Calculated properties

* B20 PtAl (P213), In substituting for Pt, 1 in 16: HISS D(E) averaged from about 0.4 eV below to about 0.4 eV above E$_F$ 0.141 states/eV per atom
* B$_2$Ni$_3$Pt$_2$ (C2/m): r2SCAN+rVV10 D(E) averaged from about 0.4 eV below to about 0.4 eV above E$_F$ 0.559 states/eV per atom
* Cu$_4$Mg$_5$Rh (P4/mmm), Al$_{\mathrm{Mg}}$ defect (site 2 of 3), 1 out of 20: N12 D(E) averaged from about 0.4 eV below to about 0.4 eV above E$_F$ 0.321 states/eV per atom
* BaHf$_4$S$_8$ (R-3m), N$_{\mathrm{S}}$ defect (site 2 of 2), 1 out of 16: vdW-DF-cx D(E) averaged from about 0.4 eV below to about 0.4 eV above E$_F$ 0.294 states/eV per atom
* HfPt$_3$Se$_5$Te$_3$ (P3m1): HSE06+D3(BJ) D(E) averaged from about 0.4 eV below to about 0.4 eV above E$_F$ 0.207 states/eV per atom
* Bi2Fe4O9 (Pbam), Zn substituting for Bi, 1 in 4: PBEsol (remark: not the ground state; doubtful: the moment doesn't fit the electron count, so bands are partly filled on this k-mesh) D(E) averaged from about 0.4 eV below to about 0.4 eV above E$_F$ 0.623 states/eV per atom, electron spin polarization in an energy window around E$_F$ -43.40 %, cell spin magnetic moment 22.52 μ_B, highest spin magnetic moment among all atomic sites 3.327 μ_B
* In$_2$ScZr$_9$ (P4/mmm): HSE06 D(E) averaged from about 0.4 eV below to about 0.4 eV above E$_F$ 0.836 states/eV per atom
* B$_6$NbTa$_2$ (P-31m): HISS D(E) averaged from about 0.4 eV below to about 0.4 eV above E$_F$ 0.264 states/eV per atom
* 1T-tantalum disulfide: r2SCAN+D3(BJ) D(E) averaged from about 0.4 eV below to about 0.4 eV above E$_F$ 0.452 states/eV per atom
* AlIr$_7$ (Fm-3m), Hg$_{\mathrm{Al}}$ defect, 1 out of 4: WC D(E) averaged from about 0.4 eV below to about 0.4 eV above E$_F$ 0.816 states/eV per atom
* C54-titanium disilicide, In$_{\mathrm{Si}}$ defect, 1 out of 24: N12 D(E) averaged from about 0.4 eV below to about 0.4 eV above E$_F$ 0.414 states/eV per atom
* MoTaW$_5$ (Fmm2), vanadium replacing tungsten (site 1 of 5), x_V = 20%: vdW-DF2 D(E) averaged from about 0.4 eV below to about 0.4 eV above E$_F$ 0.575 states/eV per atom
* Fe2Co3Pt2Ni (C2), Li substituting for Ni, 1 in 4: r2SCAN D(E) averaged from about 0.4 eV below to about 0.4 eV above E$_F$ 0.709 states/eV per atom, electron spin polarization in an energy window around E$_F$ -64.17 %, cell spin magnetic moment 50.11 μ_B, highest spin magnetic moment among all atomic sites 3.087 μ_B
* Fe$_{11}$Si$_5$ (Pm-3m), vanadium replacing silicon (site 1 of 3), x_V = 20%: r2SCAN (remark: doubtful) D(E) averaged from about 0.4 eV below to about 0.4 eV above E$_F$ 0.757 states/eV per atom, electron spin polarization in an energy window around E$_F$ -30.52 %, cell spin magnetic moment 20.63 μ_B, highest spin magnetic moment among all atomic sites 2.690 μ_B
* Al$_2$LaMgPt$_4$ (R-3m): MS-B86bl D(E) averaged from about 0.4 eV below to about 0.4 eV above E$_F$ 0.365 states/eV per atom
* IrMo$_2$Rh (Pmm2), Rh$_{\mathrm{Mo}}$[0] defect (site 1 of 2), periodic cell with 32 atoms: PBEsol D(E) averaged from about 0.4 eV below to about 0.4 eV above E$_F$ 0.711 states/eV per atom
* Al$_4$Cr$_2$Zr (I4/mmm), V$_{\mathrm{Zr}}$[0] defect, periodic cell with 28 atoms: WC (remark: doubtful: the cells may differ in a second way, such as a distortion that only some of them made, so their differences needn't come from the stated change) D(E) averaged from about 0.4 eV below to about 0.4 eV above E$_F$ 0.722 states/eV per atom
* ordered Sn$_{0.1}$Ge$_{0.9}$ (I-4m2), Al$_{\mathrm{Sn}}$ defect, 1 out of 5: PBEsol D(E) averaged from about 0.4 eV below to about 0.4 eV above E$_F$ 0.108 states/eV per atom
* NiPd$_5$ (R32), Cd$_{\mathrm{Pd}}$ defect (next to 3 Ni and 9 Pd), 1 out of 20: r2SCAN-L D(E) averaged from about 0.4 eV below to about 0.4 eV above E$_F$ 1.410 states/eV per atom, electron spin polarization in an energy window around E$_F$ -35.56 %, cell spin magnetic moment 8.524 μ_B, highest spin magnetic moment among all atomic sites 1.026 μ_B
* BaIn$_6$Pt$_4$ (P-6m2), Pb$_{\mathrm{In}}$ defect (12-fold site), 1 out of 18: r2SCAN+SOC D(E) averaged from about 0.4 eV below to about 0.4 eV above E$_F$ 0.353 states/eV per atom
* MnRu$_3$Ta$_2$ (P4/mmm): r2SCAN D(E) averaged from about 0.4 eV below to about 0.4 eV above E$_F$ 0.420 states/eV per atom, electron spin polarization in an energy window around E$_F$ 11.48 %, highest spin magnetic moment among all atomic sites 4.008 μ_B
* Ag$_3$Al$_4$CuLa$_2$ (P-4m2): HSE06 D(E) averaged from about 0.4 eV below to about 0.4 eV above E$_F$ 0.511 states/eV per atom
* HfPt$_2$S$_{10}$Ta$_2$ (P-1), Pt$_{\mathrm{i}}$[0] defect, periodic cell with 30 atoms: BEEF-vdW D(E) averaged from about 0.4 eV below to about 0.4 eV above E$_F$ 0.313 states/eV per atom
* ordered NpAs$_{0.75}$P$_{0.25}$ (Im-3m): PBEsol D(E) averaged from about 0.4 eV below to about 0.4 eV above E$_F$ 2.371 states/eV per atom, electron spin polarization in an energy window around E$_F$ 89.49 %, highest spin magnetic moment among all atomic sites 3.468 μ_B, G$_{VRH}$ 31.47 GPa, Hill-averaged Young's modulus 86.36 GPa, ν (Hill average) 0.372